DFT results

free-standing (111) slab of polar orthorhombic (Pca21) Hf₀.₅Zr₀.₅O₂ with 3 cation layers, polar axis c, Hf and Zr in alternate planes, with 1 × (OH⁻ added on the positive face and H⁺ added on the negative face) per 45 Å² cell
functional: one-shot HSE06 on r2SCAN+rVV10 orbitals and geometries
remark: not checked against measurements; sensitive to the arrangement of H
ionisation potential shift relative to the clean slab (measured from the bulk valence band maximum, averaged over the two faces): -0.60 eV

gas-phase DEA channel Ga(SiH₃)₃ + e⁻ → Ga(SiH₃)₂⁻ + SiH₃
functional: PBE0-D3(BJ)//ωB97X-D3(BJ)
remark: not checked against measurements
thermodynamic threshold energy at 0 K: 0.90 eV

reaction Ti(CH3CH(CH2)CH3)(CH3)Cl2* → Ti(CH3C(CH2)CH3)(CH3)Cl2* + H* on Al-terminated γ-TiAl(110)
functional: harmonic transition-state theory on rev-vdW-DF2
remark: this method missed its lab check on barriers; further bonds break past the saddle
log₁₀ of the forward rate constant kf (s⁻¹) at 200 °C: 4.9
log₁₀ of the forward rate constant kf (s⁻¹) at 300 °C: 6.4
log₁₀ of the forward rate constant kf (s⁻¹) at 400 °C: 7.4
log10(k_rev/s⁻¹) at 300 °C, per site at unit coverages: 6.7

clean (110) facet of Mo, reaction [C4H9O3P]H* + Mo(NtBu)2(NMe2)2 → [C4H9O3P]Mo(NtBu)2(NMe2)* + HNMe2 (Mo(NtBu)2(NMe2)2 = bis(tert-butylimido)bis(dimethylamido)molybdenum) at a full inhibitor layer of butylphosphonic acid (bound by BuPO3H2 → PC4H10O3* + ½ H2; 5.9 per nm²), less one molecule per cell,, 1.54 nm² cell
functional: optB88-vdW//r2SCAN+rVV10
remark: not checked against measurements; from a constrained structure, not a true saddle; the reference layer relaxed to a lower form
energy of the transition state with respect to the separated reactants: 3.82 eV
Ea from the adsorbed state: 4.74 eV

otherwise H-passivated Si(001)-2×1 surface, reaction SiH2Cl2(g) → SiHCl2* + H* (dissociative adsorption) at the two atoms of one dimer (bare Si and bare Si), 2.36 nm² cell
functional: HSE06-D3(BJ)//r2SCAN+rVV10 with a ωB97M-V cluster correction
remark: not checked against measurements
binding energy before reaction (negative if bound): -0.40 eV
overall reaction energy, from the separated reactants to the product: -2.54 eV

Ta2P (space group Pnnm)
functional: r2SCAN+rVV10//rev-vdW-DF2
remark: not checked against measurements
ΔfH at T = 298 K, harmonic, referenced to Ta(s) + black P: -0.832 eV/atom

bare Ru(0001), reaction Ru(EtCp)2 → C14H17Ru* + H* (by C-H scission; Ru(EtCp)2 = bis(ethylcyclopentadienyl)ruthenium) at a full inhibitor layer of benzaldehyde (bound by benzaldehyde → C7H5O* + ½ H2; 2.5 per nm²), less one molecule per cell,, 1.57 nm² cell, gas at 10 Pa
functional: transition-state theory on r2SCAN+rVV10
remark: not checked against measurements; assumes that the H is carried off; with estimated vibrations
common logarithm of the net per-site reaction rate in s⁻¹ at 150 °C, competition from other reactions ignored: 4.2
common logarithm of the net per-site reaction rate in s⁻¹ at 250 °C, competition from other reactions ignored: 4.1
common logarithm of the net per-site reaction rate in s⁻¹ at 350 °C, competition from other reactions ignored: 4.1

SiH₄ on the pristine trigonal α-quartz SiO₂ (0001) surface closed by siloxane bridges, coverage 0.70 per nm², intact
functional: ωB97M-V//r2SCAN+rVV10
remark: not checked against measurements
adsorption energy (negative if bound): -0.20 eV

vacant O site near the boundary between non-crystalline Al₂O₃ and non-crystalline InGa₃Zn₂O₈, 6.5 Å into the amorphous InGa3Zn2O8 from interface 2, at a site bonded to 1 Ga + 2 In + 1 Zn
functional: HSE06
remark: one site in one model; shallow levels aren't counted; a nearby site is lower; a lower state of another sort isn't counted; a lower structure may be missing
stable charge state at the a-InGa₃Zn₂O₈ VBM: 2 e
equilibrium charge state at EF = EC in a-InGa₃Zn₂O₈: 0.00 e

stack of two α-In₂Se₃-type Ga₂S₃ quintuple layers in the AcBbA BcCaB configuration with their tetrahedrally coordinated sides toward the van der Waals gap, sites lettered from the bottom, anions in capitals
functional: HSE06 on r2SCAN+rVV10 geometries
remark: not checked against measurements
valence-band maximum (VBM) aligned to the vacuum above the slab (at a fraction 0.31 of the Γ→M line): -7.507 eV
layer 1 contribution to the VBM (layers counted from the bottom): 19 %
layer 2 contribution to the VBM (layers counted from the bottom): 81 %
CBM at Γ vs. vacuum (top surface): -4.864 eV
CBM weight on layer 1 from the bottom: 50 %
CBM weight on layer 2 from the bottom: 50 %

freestanding TiO₂ thin film with (001) surfaces and 7 cation layers derived from the orthorhombic α-PbO₂-type structure (Pbcn), indexed on a 4.5 × 5.5 × 4.9 Å cell, bare
functional: r2SCAN+rVV10
remark: not checked against measurements
cation interlayer distance d_1,2, counted from the surface and averaged over the two sides of the slab: 2.367 Å
cation interlayer distance d_2,3, counted from the surface and averaged over the two sides of the slab: 2.484 Å
cation interlayer distance d_3,4, counted from the surface and averaged over the two sides of the slab: 2.429 Å

aqueous [SnCl₂(H₂O)₂] complex, seesaw, singlet
functional: ωB97M-V/SMD//B3LYP-D4 with no outer waters
HOMO level: -9.114 eV
lowest unoccupied molecular orbital (LUMO) energy (state may be diffuse): 0.665 eV
implicit solvation energy: -104.9 kJ/mol
dipole moment: 10.05 D

pyridine adsorbed on hydroxylated monoclinic HfO2(001), with 7.6 bridging OH per nm², coverage 0.95 per nm², intact
functional: r2SCAN+rVV10
shortest bond from adsorbate N to surface Hf: 2.42 Å

amorphous In-Ga-Zn-O (In:Ga:Zn = 2:1:1), O atom (neighbours In at 2.05 Å (which has 4 O), Zn at 2.10 Å (5 O), In at 2.24 Å (6 O), In at 2.29 Å (6 O)), defect-free, quenched sample 3, 1 eV broadening, energy scale calibrated to ZnO's measured peak
functional: r2SCAN with a full core hole
remark: such values missed their lab check; a learned potential made the glass
O K-edge absorption onset at a cross section of 0.25 Mb: 531.31 eV
O K-edge XAS centroid (528–548 eV): 538.17 eV
O K-edge NEXAFS peak position (1st of 2): 533.0 eV
O K-edge absorption peak energy (2nd of 2 peaks): 538.0 eV

polar dissociation of an isolated SiF(OH) molecule to Si(OH)⁺ and F⁻ by electron impact
functional: PBE0-D3(BJ)//ωB97X-D3(BJ)
remark: not checked against measurements
thermodynamic threshold energy at 0 K: 9.87 eV

IGZO (space group No. 10), N incorporated on the O sublattice neighboring a Ga antisite on the Zn site, Ga and Zn ordered in rows, charge +1, spin 1/2, on the O site with 2 Ga and 2 Zn at a mean 2.03 Å, about Cs symmetry, nucleus: N with 3 Ga at 1.93 to 1.96 Å, part of the defect and with the most spin
functional: HSE06
principal component of A(¹⁴N) with the smallest absolute value: -6.62 MHz
¹⁴N A-tensor eigenvalue of intermediate magnitude: -6.72 MHz
A(¹⁴N) principal value (largest in magnitude): 113 MHz
part of the ¹⁴N hyperfine constant a_iso due to core-electron spin polarization: -40.7 MHz

beta-silicon nitride (space group No. 176), Sb incorporated on the Si sublattice, charge -1, Sb relaxed off the site, like an interstitial beside a vacancy, no free-carrier scattering, 1e20 defects/cm³, averaged over directions
functional: HSE06 (partly with r2SCAN force constants) + T-matrix and Boltzmann transport
remark: the same calculation in r2SCAN missed its lab check on dopants that give free carriers; this method makes the pure crystal's conductivity far too high
lattice thermal conductivity κL at 300 K in the mass-only approximation for defect scattering: 84.4 W/mK

H-covered Si(001)-2×1, with one Sn atom in the nearest like top site that isn't bonded to the site, reaction H* + H* → H2(g) (recombinative desorption) at neighbouring atoms of two dimers in one row (Si-H and Si-H), 2.36 nm² cell
functional: rev-vdW-DF2//r2SCAN+rVV10
remark: not checked against measurements
reaction energy to the separated products: 2.24 eV
reaction energy, final state = products on the surface before desorption: 2.16 eV
product desorption energy: 0.08 eV

substitutional F at the O site in amorphous Ga₂O₃, at an O site originally bonded to Ga at 1.81 Å, Ga at 1.89 Å, Ga at 1.90 Å
functional: HISS
remark: a learned potential made the glass; not checked against measurements; one site in one model
O vacancy filling energy relative to ½F₂ (q = 0 empty, q = +1 filled, EF at the CBM, negative if exothermic): -3.20 eV
O vacancy filling energy relative to ½F₂ (q = +2 empty, q = +1 filled, EF at the CBM, negative if exothermic): -7.06 eV

gas-phase dissociative electron attachment e⁻ + Ru(EtCp)(dmpd) → Ru(dmpd) + EtCp⁻, dmpd: 2,4-dimethylpentadienyl
functional: ωB97M-V//ωB97X-D3(BJ)
remark: not checked against measurements
thermodynamic threshold energy at 0 K: 3.72 eV

the gas-phase ion-pair formation e⁻ + AlH(OtBu) → AlH⁻ + OtBu⁺ (rearranged) + e⁻
functional: CCSD(T)//ωB97X-D3(BJ)
remark: not checked against measurements
thermodynamic threshold energy at 0 K: 9.26 eV

the aqueous cleavage of the Si-C bond of Si(OH)3-CH2SiH3 (a cluster model of SiC or SiCO) by HF2⁻, 1 further explicit water, etchant at 1 mol/L, associative path
functional: ωB97M-V/C-PCM//B3LYP-D4
remark: this method missed its lab check; with so few waters the separated reactants lie too high, so the etchant seems too reactive
Gibbs free energy of the reactant complex relative to the separated reactants at 25 °C: 6.4 kJ/mol
G(TS1) − G(separated reactants) for Si–F formation at 25 °C: 56.0 kJ/mol
free energy ΔG of the reaction intermediate referenced to infinitely separated reactants (adduct, 25 °C): 46.8 kJ/mol
ΔG‡(TS2) with respect to the separated reactants for Si–C scission with H transfer at 25 °C: 136.9 kJ/mol
Gibbs free energy change from the separated reactants to the product complex at 25 °C: -72.7 kJ/mol

an adatom of O on free-standing monolayer SnO
functional: rev-vdW-DF2
remark: not checked against measurements
binding energy of the free neutral atom to the sheet (positive if bound): 4.14 eV

SrPdGa₃ (space group No. 63), r2SCAN structure, axes c < a < b
functional: r2SCAN+SOC + Boltzmann transport with a constant mean free path
remark: not checked against measurements
Δρ⊥/ρ0 (orbital, averaged over three axes, Bλ = 100 T·nm): 3.0 %
Δρ⊥/ρ0 (orbital, averaged over three axes, Bλ = 1000 T·nm): 56 %
relative resistivity change from orbital motion in a longitudinal magnetic field, averaged over three axes at Bℓ = 100 T nm: 1.3 %
relative resistivity change from orbital motion in a longitudinal magnetic field, averaged over three axes at Bℓ = 1000 T nm: 23 %

amorphous GaF₃, reaction Ga* + F* + CH4(g) → Ga(CH3)* + HF(g) at a top Ga atom (originally bonded to 5 F), 1.39 nm² cell
functional: r2SCAN+rVV10
remark: not checked against measurements; one site of one small amorphous model
reaction energy ΔE for taking up the ligand: 0.43 eV

Rh₂Si (space group No. 62), (102) slab, outer planes as cut: Rh/Rh/Rh/Rh at depths of 0.0/0.5/0.9/1.1 Å, axes: 5.5 × 3.9 × 7.4 Å
functional: r2SCAN+rVV10//rev-vdW-DF2
remark: not checked against measurements
surface energy γ (at mid-range chemical potentials): 3.41 J/m^2

antiparallel bilayer PtS₂ halfway between the AbC AcB and AbC BaC stackings, under a vertical pressure of 8 GPa, sites lettered from the bottom, anions in capitals
functional: rev-vdW-DF2
remark: not checked against measurements; sensitive to the choice of valence shells
enthalpy difference ΔH with respect to the AbC AcB stacking order: 82.65 meV per unit cell
vertical distance between the nearest atomic planes of adjacent layers: 2.364 Å

clean (111) facet of Cu, reaction C2H5O* + H2O → EtOH + OH* at a full inhibitor layer of ethanol (bound by EtOH → C2H5O* + ½ H2; 4.7 per nm²), 1.48 nm² cell, gas at 10 Pa
functional: transition-state theory on rev-vdW-DF2//r2SCAN+rVV10
remark: r2SCAN+rVV10 missed its lab check on layers' densities and losses; includes a rearrangement of the surface
common logarithm of the net per-site reaction rate in s⁻¹ at 150 °C, competition from other reactions ignored: 1.3
common logarithm of the net per-site reaction rate in s⁻¹ at 250 °C, competition from other reactions ignored: 2.0
common logarithm of the net per-site reaction rate in s⁻¹ at 350 °C, competition from other reactions ignored: 2.1
common logarithm of the net per-site reaction rate in s⁻¹ at 450 °C, competition from other reactions ignored: 2.1

surface dissociation step NH₂* + * → NH* + H* on Co/Si-terminated CoSi₂(110)
functional: RPBE//rev-vdW-DF2
remark: not checked against measurements
ΔrE for separately adsorbed species: 0.18 eV

gas-phase dissociative ionization e⁻ + HfCl4(py) → HfCl4 + pyridine⁺ + 2 e⁻, py: pyridine
functional: B2GP-PLYP-D3(BJ)//ωB97X-D3(BJ)
remark: not checked against measurements
thermodynamic threshold energy at 0 K: 10.24 eV

amorphous In-Ga-Zn-O (In:Ga:Zn = 2:1:2), O vacancy (charge +1; the missing O was bonded to 1 In, 1 Ga and 1 Zn; nearest metals In at 2.1 Å, Zn at 2.2 Å, Ga at 2.5 Å, Zn at 3.4 Å and Zn at 3.5 Å)
functional: HSE06
remark: not checked against measurements; a learned potential made the glass; it may ionize in a larger cell
ΔE vs. the mean of the q+1 and q−1 charge states (state q never stable if ΔE > 0): 1.03 eV

dissociative attachment process e + CCl₃O → O⁻ + CCl₃ in the gas phase, parent molecule: trichloromethoxy radical
functional: ωB97M-V//ωB97X-D3(BJ)
remark: not checked against measurements
thermodynamic threshold energy at 0 K: 2.23 eV